Calculated properties

Na2HCl (space group No. 166), biaxial ε∥ = +2%, (0001) plane / HSE06@PBE / computed min. direct gap 5.057 eV